First-principles data

InGaZnO₄ (amorphous), reaction Zn-O + H2O → Zn-OH + H-O of one molecule with one Zn-O bond, at one 1.97 Å bond picked for a low transition state, with the attacked Zn bonded to 4 O, and the leaving O to 2 Zn and 2 In at angles of 84°, 113° and 166° to the bond, in the product
functional: r2SCAN+rVV10
remark: a learned potential made the glass; other bonds change too; the attacked bond doesn't fully break
Bader effective charge of the Zn being attacked: 1.32 e
Bader effective charge of the departing O atom: -1.32 e
net Bader charge on the reacting molecule's O: -1.29 e
q_Bader(transferred H): 0.63 e